{"compound": "O vacancy near the interface of monoclinic HfO2(001) on amorphous SiO2", "system": "d_int = 6.2 Å (in a-SiO2, from interface #1)", "method": "HISS", "remark": "one site in one model; includes a wider rearrangement of the stack; the same calculation in HSE06 missed its lab check", "trap energy above the monoclinic HfO2 valence band, +2/0 transition [eV]": 4.34}